decomposition of HCOOH* to COOH* + H* over Ir(111) in the presence of coadsorbed cyclopentadienyl (Cp) at 1.9 nm⁻², slab cell with a surface area of 1.61 nm² by RPBE//rev-vdW-DF2 (remark: not checked against measurements; the layer has a lower arrangement that the search missed) -> reaction energy (each species adsorbed separately) -0.76 eV
reaction Rh(hfac)(CO)* → Rh(hfac)* + CO* on Rh(100), hfac: hexafluoroacetylacetonate by RPBE//rev-vdW-DF2 (remark: this method puts whole depositions too far uphill; a bond is so stretched that an adsorbate may be little more than its pieces) -> reaction energy (each species adsorbed separately) 0.26 eV